Calculated properties

When Pd$_{2}$B in #58 is calculated with r2SCAN-L, the average DOS within approximately ±0.2 eV of the Fermi level is 0.281 states/eV per atom.
We ran r2SCAN on GaMn in #198 and found that its average DOS within approximately ±0.2 eV of the Fermi level is 0.555 states/eV per atom, its electron spin polarization in an energy window around E$_{F}$ is -69.29 % and its maximum spin magnetic moment on a single atom is 3.397 μ_B.
When Cd2Ag3 in Immm (-4.5% uniaxial strain along [001], other dimensions held) is calculated with PBEsol, the average DOS within approximately ±0.2 eV of the Fermi level is 0.275 states/eV per atom, the energy relative to the unstrained structure is 20.20 meV per atom and the σ (uniaxial, tension positive) is -8.534 GPa.
When AuLaSb in #156 is calculated with rev-vdW-DF2, the average DOS within approximately ±0.2 eV of the Fermi level is 0.593 states/eV per atom and the Fermi velocity averaged over the Fermi surface is 4.010 10⁵ m/s.
We ran BEEF-vdW on Pt$_{6}$Mg$_{2}$B in #225 and found that its average DOS within approximately ±0.2 eV of the Fermi level is 0.597 states/eV per atom.
We ran LDA on Cd4Bi2O in I4/mmm and found that its average DOS within approximately ±0.2 eV of the Fermi level is 0.314 states/eV per atom.
We ran r2SCAN on Al$_{3}$RhIr$_{2}$ in #65 (+2% biaxial strain parallel to (001)) and found that its average DOS within approximately ±0.2 eV of the Fermi level is 0.361 states/eV per atom, its energy relative to the unstrained structure is 13.45 meV per atom and its average in-plane stress (σ$_{xx}$ + σ$_{yy}$)/2 (tensile > 0) is 7.653 GPa.
When TiWSiGe$_{3}$ in #8 is calculated with PBEsol, the average DOS within approximately ±0.2 eV of the Fermi level is 0.324 states/eV per atom, the Voigt–Reuss–Hill shear modulus is 128.6 GPa, the polycrystalline Young's modulus (Hill) is 303.9 GPa, the direction-averaged Drude plasma frequency is 4.786 eV, the bulk resistivity × MFP, directional mean is 14.67 10⁻¹⁶ Ω m² and the Poisson's ratio (Voigt–Reuss–Hill average) is 0.182.
When AlGa$_{2}$ZnCa in #119 is calculated with PBEsol, the average DOS within approximately ±0.2 eV of the Fermi level is 0.207 states/eV per atom, the Voigt–Reuss–Hill shear modulus is 50.86 GPa, the polycrystalline Young's modulus (Hill) is 121.8 GPa, the C$_{11}$ is 129.3 GPa, the C$_{12}$ is 27.53 GPa and the C$_{13}$ is 33.67 GPa.
When In$_{2}$AuAg in #38 is calculated with WC, the average DOS within approximately ±0.2 eV of the Fermi level is 0.310 states/eV per atom.
When Ir$_{2}$YB$_{2}$C in #139 is calculated with r2SCAN, the average DOS within approximately ±0.2 eV of the Fermi level is 0.311 states/eV per atom, the direction-averaged Drude plasma frequency is 5.127 eV, the unscreened plasma energy in the basal plane is 5.510 eV, the unscreened plasma frequency along c is 4.258 eV, the bulk resistivity × MFP, directional mean is 12.50 10⁻¹⁶ Ω m² and the ρ$_{0λ}$ within the basal plane is 11.29 10⁻¹⁶ Ω m².
When TiZr$_{2}$HfN$_{2}$ in #6 is calculated with r2SCAN, the average DOS within approximately ±0.2 eV of the Fermi level is 0.437 states/eV per atom, the direction-averaged Drude plasma frequency is 3.711 eV and the bulk resistivity × MFP, directional mean is 15.73 10⁻¹⁶ Ω m².
When HfWSi$_{2}$ in #11 is calculated with r2SCAN, the average DOS within approximately ±0.2 eV of the Fermi level is 0.279 states/eV per atom.
When NiMo in #51 is calculated with optB88-vdW, the average DOS within approximately ±0.2 eV of the Fermi level is 0.929 states/eV per atom and the Fermi velocity averaged over the Fermi surface is 3.176 10⁵ m/s.
We ran MS-PBEl on GaCuY$_{2}$ in #225 and found that its average DOS within approximately ±0.2 eV of the Fermi level is 0.668 states/eV per atom and its Fermi velocity averaged over the Fermi surface is 3.048 10⁵ m/s.
When Ni$_{2}$RuY$_{3}$ in #123 (using the Y$_{3}$RuAu$_{2}$ cell parameters) is calculated with r2SCAN+rVV10, the average DOS within approximately ±0.2 eV of the Fermi level is 0.584 states/eV per atom.